DFT results

the reaction Ru(acac)(CO)2* → Ru(acac)(CO)* + CO* on Ru/Si-terminated CsCl-type RuSi(110) (acac: acetylacetonate) was studied in optB88-vdW//rev-vdW-DF2 (remark: this method puts whole depositions too far uphill), where its reaction energy (each species adsorbed separately) equals -0.09 eV.

Within r²SCAN, a Zn atom (bonded to 4 O; 3.94 Å from the defect) at interstitial H (charge -1; as H on metal; nearest metals In at 1.8 Å, In at 1.9 Å, Zn at 2.2 Å, Zn at 2.9 Å and Zn at 3.2 Å) in non-crystalline In–Ga–Zn oxide with [In]:[Ga]:[Zn] = 1:1:2 (remark: not checked against measurements; a learned potential made the glass; usually not the lowest form at this charge; includes a lasting rearrangement of the glass; without the cell's charged background, about 0.2 eV higher per unit of positive charge; with the core hole its sign may differ) is found to have an initial-state Zn 1s binding-energy shift (relative to its element's mean in the defect-free film) of -0.20 eV and an initial-state Zn 1s binding-energy shift (relative to the same atom without the defect) of -0.15 eV.

A surface Al atom (bonded to 3 O, and to N of the adsorbate; 0.3 Å above the adsorbate-free surface's top heavy atom; one of 2 alike) beside reacted ZrCp(NMe2)3 (split into C6H18N3Zr (on Al and O) and C5H5 (on Al)) on Al2O3(0001) (α phase, clean surface) (coverage 0.73 × 10¹⁴ cm⁻²) was studied in r2SCAN ΔSCF on r2SCAN+rVV10 geometries (remark: its lab check passed, but had no case like this; its calibration, in a metal, may not carry over; other products may be lower), where its core-level Al 2p3/2 binding energy (from the vacuum level of the adsorbate-free surface, calibrated to one measured line) equals 78.17 eV.

Within PBE0-D3(BJ)//ωB97X-D3(BJ), the gas-phase dissociative electron attachment e⁻ + GeCl2(thf) → GeCl(thf)⁻ (as loosely held pieces) + Cl (thf: tetrahydrofuran) (remark: not checked against measurements) is found to have a thermochemical threshold energy at 0 K of 3.20 eV.

Within r2SCAN+rVV10, a slab model of the orthorhombic Pca21 HfO2 (101) surface (free-standing, 8 cation layers) (polar axis c, with 1 × (O²⁻ added on the positive face and O²⁻ taken off on the negative face) per 36 Å² cell) (remark: not checked against measurements; includes the effect of the field from its faces' net charge) is found to have an excess stress per face along the cell's 5.01 Å edge (positive if tensile) of -0.94 N/m, an excess stress per face perpendicular to the cell's 5.01 Å edge (positive if tensile) of 8.09 N/m and a magnitude of the shear excess stress per face along the cell's 5.01 Å edge of 0.46 N/m.

COOH adsorbed on the Mo(110) surface at an ethylbenzene precoverage of 1.7 nm⁻² (1.75 nm² cell, PhEt: ethylbenzene) was studied in RPBE//rev-vdW-DF2 (remark: the same calculation in rev-vdW-DF2 missed its lab check on clean surfaces; the search may have missed a lower arrangement of the layer; the clean surface's cell may differ in width), where its change in adsorption energy from the clean surface (positive if weaker) equals 0.05 eV.

polar orthorhombic HfO2 (space group 29) with cation-site Sc at 6.25% and compensating O vacancies on 1.56% of the O sublattice ((001) film, in-plane biaxial strain +1%, a single quasi-random Hf30Sc2O63 configuration) was studied in r2SCAN+rVV10, where its effective coordination number of Sc equals 6.2, its mean bond length of Sc equals 2.143 Å, its effective coordination number of Hf equals 6.7, its mean bond length of Hf equals 2.135 Å, its effective coordination number of O equals 3.4 and its mean bond length of O equals 2.135 Å.

Within GGA-PBEsol, the Zr-Pb compound Zr5Pb3 (#193) (structure optimized with r2SCAN) is found to have a ballistic conductance per area (across the (0001) plane) of 0.330 ×10¹⁵ S/m², a ballistic conductance per area (across the (10-10) plane) of 0.208 ×10¹⁵ S/m², a ballistic conductance per area (across the (11-20) plane) of 0.212 ×10¹⁵ S/m² and a ballistic conductance per area (across the (10-11) plane) of 0.297 ×10¹⁵ S/m².

Within harmonic transition-state theory on r2SCAN+rVV10//rev-vdW-DF2, the reaction SiHOCH(CH2N(CH3)2)(CH3)* → dmap* + SiH* on Ni/Si-terminated NiSi(111) (dmap: 1-dimethylamino-2-propoxide) (remark: the same calculation in rev-vdW-DF2 missed its lab check on barriers; the saddle has no imaginary mode on a rigid slab; the barrier may be too low, as DFT didn't follow the whole path) is found to have a log10 of the backward rate constant in s⁻¹ (300 °C, per site at unit coverages) of 2.8.

Within r2SCAN+rVV10//rev-vdW-DF2, the reaction CH3CH2CHC* → CH3CHCHC* + H* on Si-terminated Mo3Si(110) (remark: the same calculation in rev-vdW-DF2 missed its lab check) is found to have an activation barrier from the adsorbed reactant of 1.07 eV.

polar orthorhombic (Pca21) Hf0.5Zr0.5O2 with Ce on 6.25% of the cation sites ((001) film at -3% biaxial strain, one quasi-random Hf15Zr15Ce2O64 cell, single domain, axis 1 the long one and 3 along the polarization as counted from fluorite) was studied in r2SCAN+rVV10 (remark: not checked against measurements; functionals disagree widely), where its piezoelectric constant e33 equals -0.66 C/m².

Within HSE06//r2SCAN+rVV10, a rearranged form of amorphous SiO2 with OH, after replacing 2.8 OH per nm² by F (1.45 nm² cell) (remark: one patch of a glass that a learned potential made) is found to have a highest occupied level of the slab's upper half (relative to vacuum) of -9.65 eV and a lowest unoccupied level of the slab's upper half (relative to vacuum) of -2.01 eV.

Within HSE06 on r2SCAN geometries, a Ga atom (with a share of the trapped electrons; neighbours O at 1.89, 1.90 and 1.95 Å; nearest metal Zn at 2.50 Å; 1.47 Å from the defect) at an O vacancy (charge 0; the missing O was bonded to 1 Ga and 2 Zn; nearest metals Ga at 1.5 Å, Zn at 1.5 Å, Zn at 2.2 Å, Ga at 3.2 Å and Ga at 3.6 Å) in InGaZnO4 with an amorphous structure (remark: such values missed their lab check; a learned potential made the glass) is found to have a quadrupole coupling C_Q of ⁷¹Ga of -20.0 MHz and a field-gradient asymmetry η of 0.44.

Within PBE0-D3(BJ)//ωB97X-D3(BJ), gaseous NClBr2 (name: dibromochloroamine) (remark: not checked against measurements) is found to have an adiabatic ionization energy of 9.04 eV, a vertical electron affinity of 1.63 eV, an adiabatic electron affinity of 2.63 eV and an anion vertical detachment energy of 3.41 eV.

Within r²SCAN, polar orthorhombic (Pca21) Hf0.5Zr0.5O2 with Ti on 3.12% of the cation sites (stress-free, one quasi-random Zr16Hf15TiO64 cell, uniform polarization reversal with the polar and spacer layers swapping roles) (remark: not checked against measurements) is found to have an energy of the reversed state relative to the start, with the dopants left in place of 0.4 meV per formula unit and a spontaneous polarization (half the charge switched along c) of 51.4 μC/cm².

Within r2SCAN+rVV10//rev-vdW-DF2, an adlayer of dmap on Al-terminated θ-CuAl2(001) (1.83 nm² cell, dmap: 1-dimethylamino-2-propoxide) (remark: not checked against measurements; the surface itself rearranges; may be far too high, as forms that rebuild the surface were set aside) is found to have a mean formation energy per adsorbate (4.4 per nm², against CH4(g), H2O(g), NH3(g) and H2(g)) of 3.66 eV.

AlH* -> Al* + H* on Al/Ni-terminated NiAl (110) was studied in rev-vdW-DF2 (remark: this method puts whole depositions too far uphill), where its reaction energy (each species adsorbed separately) equals 0.31 eV.

gaseous i-C3F7OCH3 (name: heptafluoroisopropyl methyl ether) was studied in B2GP-PLYP-D3(BJ)//ωB97X-D3(BJ), where its vertical ionization energy equals 11.97 eV and its adiabatic ionization energy equals 11.02 eV.

O_S in free-standing monolayer 1T-HfS2 was studied in HSE (remark: the defect holds the carrier little better than the perfect sheet does; such values missed their lab check), where its transition level above valence band (+2/0) equals -0.38 eV, its transition level below conduction band (+2/0) equals 2.56 eV and its transition level relative to the vacuum level (+2/0) equals -7.44 eV.

Within r2SCAN-D4//PBE0-D3(BJ), the gas-phase reaction Mn(MeCp)(CO)3 + HF → MnF(CO)3 + MeCpH (remark: not checked against measurements; the saddle lies below the separated products; the barrier from the reactants' complex may be much higher) is found to have an activation enthalpy at 298 K (one step, from separated reactants) of 136.7 kJ/mol.

Within PBEsol on r2SCAN geometries, an extra Li atom in organosilicate glass (SiCOH) with one methyl group to three Si (charge q = +1, average of all cells) (remark: not checked against measurements; the glass is a bond-switching model) is found to have a barrier to migrate 10 Å from its lowest site of 0.72 eV.

Within optB86b-vdW, 5-layer MoS2 with AbA BcB AbA BcB AbA stacking (stacking notation starts at the bottom, capitals mark anions) (remark: not checked against measurements) is found to have a mean electrostatic potential at layer 2's atoms minus layer 1's (from the bottom) of -48.9 mV, a mean electrostatic potential at layer 3's atoms minus layer 2's (from the bottom) of 57.0 mV, a mean electrostatic potential at layer 4's atoms minus layer 3's (from the bottom) of -57.0 mV and a mean electrostatic potential at layer 5's atoms minus layer 4's (from the bottom) of 48.9 mV.

Within HSE, Zn at an interstitial site in rhombohedral YOF (#166) (each chemical potential set to the energy per atom of the pure element) (remark: a lower state may be missing; not checked against measurements) is found to have a formation energy with Fermi level in mid gap of 3.00 eV, a most stable charge with Fermi level in mid gap of 2 e, a formation energy with Fermi level at valence band top (charge +2) of -3.63 eV and a formation energy with Fermi level at valence band top (charge 0) of 5.58 eV.

the gas-phase reaction Zr(NMe2)3(NEtMe) → ZrH(NMe2)3 + MeN=CHMe was studied in ωB97M(2)//PBE0-D3(BJ) (remark: not checked against measurements), where its reaction enthalpy at 298 K equals 172.8 kJ/mol.